DFT results

When orthorhombic Li3TaO4 (Pmn2_1, #31) (+1% uniaxial strain along [001]) is calculated with rSCAN (remark: doubtful), the hole effective mass (harmonic mean over directions) is 3.544 m0.
When monoclinic Be5CdO6 (Cm, #8) is calculated with HSEsol, the theoretical electronic band gap is 4.10 eV.
When hexagonal Ag2P (P6/mmm, #191) is calculated with MACE-MPA-0 (machine-learned potential), the heat of formation is 0.41 eV atom⁻¹.
We ran LDA on chalcopyrite CdGeAs2 (I-42d) (+1.5% biaxial strain in the (001) plane) and found that its lowest ω_opt(Γ) (< 0 if imaginary) is 45.00 cm^-1.
When vacancy-ordered double perovskite Cs2TeCl6 (-2% biaxial strain in the (001) plane) is calculated with HSE06@PBE, the theoretical direct gap E_g,dir is 3.628 eV.
We ran PBEsol on trigonal NaLi2H3 (P-3m1, #164) (-2% uniaxial strain along [11-20]) and found that its theoretical direct gap E_g,dir is 3.586 eV.
When In2Al2As2SbP (Pm) (+2% biaxial strain in the (100) plane) is calculated with HSE06, the theoretical electronic band gap is 0.99 eV.
When tetragonal ordered Sc0.5Al0.5N (P4/mmm, #123) (-1% biaxial strain in the (110) plane) is calculated with PBE, the lattice strain Δd/d_0 of the (110) planes is 0.672 %.